Calculated properties

Compound & Symmetry & Functional & Interband ε2 (3 eV) & Interband ε2 (5 eV) \\
\hline
Pt6Sr2SiP & R-3m & r²SCAN & 13 & 4.6 \\
IrYSb & Pnma & r²SCAN & 13 & 8.7 \\